Calculated properties

At the MACE-MPA-0 (machine-learned potential) level, RuCoPtNi(110) surface in No. 99 (5.6 Å film) shows a specific surface energy of 2.31 J m-2.
According to PET-OMat-S (machine-learned potential), Ti4CrFe2Ni(11-20) surface in No. 160 (10.6 Å film) has a specific surface energy of 2.12 J m-2.
At the DFT (LDA) level, LiMg2(10-10) surface in No. 155 (6.3 Å film) (remark: doubtful: it includes the strain energy of another functional's geometry) shows a specific surface energy of 0.83 J m-2.
According to DFT (LDA), the (110) face of clausthalite (lead selenide) (19.2 Å film) has a specific surface energy of 0.53 J m-2.
At the RPBE level, the (001) surface of reidite (ZrSiO4) in I41/a (10.6 Å film) (remark: doubtful: it includes the strain energy of another functional's geometry) shows a specific surface energy of 0.76 J m-2.
At the DFT-PBEsol level, the (110) face of EuS (europium sulfide) in No. 225 (12.1 Å film) shows a specific surface energy of 1.07 J m-2.
According to SevenNet-0 (machine-learned potential), Ba2LaTaO6(010) surface in No. 12 (12.3 Å film) has a specific surface energy of 0.90 J m-2.
According to PET-MAD-S 1.6 (machine-learned potential), CuAl4(010) surface in No. 71 (7.7 Å film) has a specific surface energy of 1.25 J m-2.
At the WC level, the (010) surface of Fe2SbAsS2 in P-1 (5.4 Å film) (remark: doubtful: it includes the strain energy of another functional's geometry) shows a specific surface energy of 1.22 J m-2.
According to DFT (LDA), Li2AgPb(110) surface in No. 216 (7.0 Å film) (remark: doubtful: it includes the strain energy of another functional's geometry) has a specific surface energy of 0.81 J m-2.
At the EAM (force field) level, the (100) surface of WMo2 in Fmmm (4.7 Å film) shows a specific surface energy of 2.66 J m-2.
At the CHGNet 0.3.0 (machine-learned potential) level, RuWO5(010) surface in No. 38 (9.8 Å film) shows a specific surface energy of 0.47 J m-2.
According to DFT-PBE, the (100) surface of LiSnSb in Cmc21 (4.3 Å film) (remark: doubtful: it includes the strain energy of another functional's geometry) has a specific surface energy of 0.41 J m-2.
At the DFT-PBEsol level, AgCuAl(11-20) surface in No. 156 (5.6 Å film) shows a specific surface energy of 1.24 J m-2.
According to PW91, the (010) surface of Ga2Al3As2Sb3 in Cm (6.4 Å film) (remark: doubtful: it includes the strain energy of another functional's geometry) has a specific surface energy of 0.61 J m-2.
At the DFT-PBE level, ordered W0.5Mo0.5Si2(100) surface in No. 12 (15.6 Å film) (remark: doubtful: it includes the strain energy of another functional's geometry) shows a specific surface energy of 2.46 J m-2.